- Pb4S2SeTe [R-3m]: HSE12 theoretical band gap 1.04 eV